Simulation summary

According to HSE06, a (100)-oriented surface of Ga5PSb4 (No. 44) (film 8.5 angstroms in thickness) (remark: doubtful: it includes the strain energy of another functional's geometry) has a surface energy of 0.53 J m-2. According to LDA, In8AlGaAs10 (No. 8) (remark: doubtful: it includes the strain energy of another functional's geometry) has an E_mix (ref. In4AlAs5 and In4GaAs5, both Imm2) of 0.113 meV atom⁻¹.